Computed values

Task: estimate the PBEsol result for the (100) PdCu5 surface [Cmmm, orthorhombic] (7.3 Å slab) (remark: doubtful).
Answer: DOS near E_F (about ±0.2 eV) 0.371 states/eV per atom

Q: What does PBEsol give for Ga incorporated on the Sn sublattice in Au4In2SnSb [I4/mmm, tetragonal] (1 in every 4 substituted) (remark: doubtful)?
A: The DOS near E_F (about ±0.4 eV) is 0.376 states/eV per atom.